First-principles data

Ta2WSi2 [P4/mbm, #127] by PBEsol (remark: without LO-TO splitting) -> highest-frequency Γ mode without LO–TO splitting 477 cm^-1
Mn3FeB3C [Pm] by MACE-MPA-0 (machine-learned potential) -> formation energy -0.32 eV per atom